Calculated properties

Compound  Symmetry  System  Method  Remark  Result
bare Pd(111)  -  ordered monolayer of the carboxylic acid C11H5F17O2 (R-COOH → RCOO* + ½ H2, R = 1H,1H,2H,2H-perfluorodecyl), 3.81 molecules per nm², 1 per cell  rev-vdW-DF2  this kind of calculation missed its lab check; r2SCAN+rVV10's magnetism here may be an artefact  monolayer height, measured from the uncoated surface's highest atom to the molecules' highest atom with H omitted 15.3 Å
antipolar orthorhombic (Pbca) ZrO2 with Al on 12.5% of the cation sites and compensating vacancies on 3.12% of the O sites  -  clamped to the polar phase's (001) plane at 0% biaxial strain, in its own lowest orientation, one quasi-random Zr28Al4O62 cell  r²SCAN  not checked against measurements  E − E(monoclinic film) 72.7 meV per formula unit
amorphous mixed oxide of indium, gallium and zinc in the atomic proportions 1:2:1  -  Zn atom (neighbours O at 1.92, 1.93 and 2.06 Å; H at 1.65 Å; nearest metal Zn at 2.92 Å; 1.65 Å from the defect) at interstitial H (charge -1; as H on metal; nearest metals Zn at 1.6 Å, Ga at 1.8 Å, Ga at 2.6 Å, Ga at 3.2 Å and In at 3.2 Å)  LAK on r2SCAN geometries  such values missed their lab check; a learned potential made the glass; usually not the lowest form at this charge; includes a lasting rearrangement of the glass  electric quadrupole interaction constant C_Q(⁶⁷Zn) 28.5 MHz; asymmetry parameter of the nuclear quadrupole interaction 0.59
IrO<sub>2</sub>  P4<sub>2</sub>/mnm  vacancy-assisted germanium migration, substitutional on the Ir site, paired with an Ir vacancy, chemical potentials limited by the elemental phases or spontaneous vacancy formation, competing compounds neglected  RPBE on r2SCAN geometries  the same calculation in r2SCAN missed its lab check; diffusion in real samples may be far faster  Q with thermal equilibrium vacancies (Ir-rich limit) 6.30 eV; Q with thermal equilibrium vacancies (O-rich limit) 4.47 eV
an O vacancy holding one H in amorphous Sn-Zn oxide (Sn:Zn = 2:1)  -  charge 0, with H bonded to Sn at 1.80 Å, Zn at 2.00 Å, and 2.60 Å from the nearest O  r²SCAN  a learned potential made the glass  net Bader charge of H -0.41 e
In-Zn-O in the amorphous phase (In:Zn at. ratio 1:3)  -  O atom (bonded to 1 In and 2 Zn; to 2 In and 2 Zn without the defect; 3.93 Å from the defect) at an O vacancy holding one H (charge -1; as H on metal; the missing O was bonded to 1 In and 3 Zn; nearest metals Zn at 1.3 Å, In at 2.0 Å, Zn at 2.1 Å, Zn at 2.3 Å and Zn at 3.1 Å)  LAK on r2SCAN geometries  such values missed their lab check; a learned potential made the glass; it may ionize in a larger cell; metals trap two of the electrons, and in HSE06 such forms are almost never as stable as charge +1  oxygen-17 quadrupolar coupling C_Q 3.18 MHz
amorphous mixed oxide of indium, gallium and zinc in the atomic proportions 1:1:2  -  In atom (bonded to 5 O; 3.90 Å from the defect) at an O vacancy holding two H (charge 0; as two H on metals; the missing O was bonded to 2 In and 2 Zn; nearest metals Zn at 1.8 Å, In at 2.2 Å, In at 2.4 Å, Zn at 2.6 Å and Ga at 3.3 Å)  LAK on r2SCAN geometries  such values missed their lab check, which had only other elements; a learned potential made the glass  QCC C_Q for In-115 -212 MHz
amorphous In-Ga oxide (In:Ga = 1:5)  -  Ga atom (bonded to 4 O at 1.81 to 1.88 Å), defect-free, quenched sample 3  HSE06 on r2SCAN geometries  such values missed their lab check; a learned potential made the glass; the sign means little, as η is near 1  ⁷¹Ga quadrupole coupling C_Q (eQV_zz/h) -16.1 MHz
hydroxylated (0001) surface of α-Al<sub>2</sub>O<sub>3</sub> with a bridging OH density of 15.3 nm⁻²  -  reaction O-H* + O-AlMe(OiPr)* → (O)2Al(OiPr)* + CH4 (later ligand exchange; following O-H* + AlMe2(OiPr) → O-AlMe(OiPr)* + CH4; the grafted Al is bonded to one O and one OH of the surface), A = 1.37 nm² per surface cell  ωB97M-V//r2SCAN+rVV10  not checked against measurements  energy of reaction to the separated products, best of the sites examined -1.32 eV
diamond (C)  -  substitutional cadmium (Cd<sub>C</sub>), charge -1, spin 1/2, about C3v symmetry, nucleus: C with 4 C at 1.52 to 1.55 Å, 5.38 Å from the atom with the most spin, mean of 3 alike  HSE  -  smallest-magnitude principal value of the ¹³C hyperfine tensor 7.96 MHz; ¹³C hyperfine principal value A<sub>2</sub> (intermediate in magnitude) 8.11 MHz; ¹³C hyperfine principal value A<sub>zz</sub> (largest in magnitude) 11.8 MHz; core-polarization contribution to the ¹³C isotropic hyperfine coupling constant -1.02 MHz
In-Ga-O in the amorphous phase (In:Ga at. ratio 1:1)  -  In atom (bonded to 5 O; 3.81 Å from the defect) at interstitial H (charge -1; as a hydroxyl; nearest metals In at 2.4 Å, Ga at 2.4 Å, Ga at 2.5 Å, Ga at 2.8 Å and Ga at 3.1 Å)  HSE06 on r2SCAN geometries  such values missed their lab check, which had only other elements; a learned potential made the glass; it may ionize in a larger cell; metals trap two of the electrons, and in HSE06 such forms are almost never as stable as charge +1  QCC C_Q for In-115 148 MHz
MoOCl<sub>4</sub>(a) → MoCl<sub>4</sub>(a) + O(a) on Si-terminated t-MoSi<sub>2</sub>(112) predosed to a coverage of 5.6 I atoms/nm²  -  in-plane cell area 1.24 nm²  r2SCAN+rVV10//rev-vdW-DF2  the same calculation in rev-vdW-DF2 missed its lab check on clean surfaces' barriers; the surface itself rearranges; the layer rearranges into a higher form than its reference, and a lower one may exist; the barrier may be too high, as the path starts above the reactants' lowest state; the search may have missed a lower arrangement of the layer  E<sub>TS</sub> − E<sub>IS</sub>, with the adsorbed reactant as initial state 1.82 eV